Simulation summary

Compound	Symmetry	Case	Theory	Remark	Surface energy [J/m²]
(101̄1) CaPt₆B₂ surface	P6/mmm	t_film = 14.4 Å	SG4	doubtful: it includes the strain energy of another functional's geometry	1.85
(100) CaAu₂Al surface	Pnma	t_film = 7.5 Å	PET-OMat-S (machine-learned potential)	-	1.00
(110) La₂PtN₂ surface	I4/mmm	t_film = 10.5 Å	r2SCAN+rVV10+SOC	-	1.06
(101̄0) La₃CoGa₃Sn₂ surface	P6̄2m	t_film = 12.8 Å	PET-OMat-S (machine-learned potential)	-	0.60
(100) TaPd₈ surface	I4/mmm	t_film = 4.1 Å	GGA-PBEsol	-	2.14
(110) K₃BAs₂ surface	C2/c	t_film = 19.0 Å	LDA	doubtful: it includes the strain energy of another functional's geometry	0.29
Li2RaGeSe4	I-42m	(100) surface, 3.5 Å film	N12-SX	doubtful: it includes the strain energy of another functional's geometry	0.35
(112̄0) In₄P₃As surface	P3m1	t_film = 8.4 Å	PBEsol+D3(BJ)	doubtful: it includes the strain energy of another functional's geometry	0.83